Computed values

1. Ba2Mg3Bi4 (Cmce): r²SCAN+rVV10 D(E_F) with spin-orbit interaction 0.27 per eV per atom
2. Bi2InPd8 (Immm, No. 71): r2SCAN D(E_F) with spin-orbit interaction 0.33 per eV per atom
3. Pt2La2Ge (Immm, No. 71): r2SCAN D(E_F) with spin-orbit interaction 0.30 per eV per atom
4. IrFe2O6 (P42/mnm, No. 136): r²SCAN+U D(E_F) with spin-orbit interaction 0.43 per eV per atom
5. SnIn4MnS8 (R3m, No. 160): r2SCAN D(E_F) with spin-orbit interaction 0.08 per eV per atom
6. Au2CuGa (Fm-3m): r2SCAN D(E_F) with spin-orbit interaction 0.27 per eV per atom
7. PaCeLi2Se4 (P2/m, No. 10): r2SCAN D(E_F) with spin-orbit interaction 0.44 per eV per atom
8. Sn3Pd3Mg2 (P63/mcm, No. 193): r2SCAN D(E_F) with spin-orbit interaction 0.36 per eV per atom
9. ZrHf3N (Pm-3m, No. 221): r2SCAN D(E_F) with spin-orbit interaction 0.81 per eV per atom, atomisation energy per atom including spin-orbit effects 6.45 eV atom⁻¹
10. Sn3Pt4NiSr2 (P-4m2, No. 115): r2SCAN D(E_F) with spin-orbit interaction 0.52 per eV per atom
11. BaAg2AlTe4 (I-42m): r²SCAN+rVV10 D(E_F) with spin-orbit interaction 0.41 per eV per atom
12. Al4Ta2La (I4/mmm, No. 139): r2SCAN D(E_F) with spin-orbit interaction 0.64 per eV per atom, atomisation energy per atom including spin-orbit effects 5.10 eV atom⁻¹
13. Ga4IrCoSc2 (Amm2, No. 38): r2SCAN D(E_F) with spin-orbit interaction 0.60 per eV per atom
14. Hf2IrIn (P4/mmm): r2SCAN D(E_F) with spin-orbit interaction 0.63 per eV per atom
15. In3AuPt4Ba2 (P-4m2, No. 115): r2SCAN D(E_F) with spin-orbit interaction 0.47 per eV per atom
16. Mn2Pt6B (Fm-3m): r2SCAN D(E_F) with spin-orbit interaction 0.38 per eV per atom, atomisation energy per atom including spin-orbit effects 5.34 eV atom⁻¹